Calculated properties

| Formula | Space group | Method | Formation energy from the elements [eV atom⁻¹] |
|---|---|---|---|
| RbKSrNb6Cl18 | R3 | DFT-HSE06 | -1.70 |